Calculated properties

[r2SCAN ΔSCF] TiN(001)–monoclinic HfO2(010)–TiN(001) sandwich structure, Hf atom (bonded to 6 O at 1.97 to 2.48 Å and 1 N at 2.54 Å; bonded to the added O; 2.6 Å into the monoclinic HfO2(010) from the electrode's outer plane) at interstitial O (4.1 Å into the monoclinic HfO2(010) from the electrode's outer plane) in a stack (remark: atoms' shifts narrowly missed their lab check; one small model of the interface; the stack has a lower, rebuilt form; includes a wider rearrangement of the stack; atoms move off their sites; a final state screened by an electron from the metal, up to 1 eV under the poorly screened one; the oxide's binding energies are probably too high): ΔBE (Hf 4f, Fermi-referenced solid minus vacuum-referenced HfF4 gas) = -8.42 eV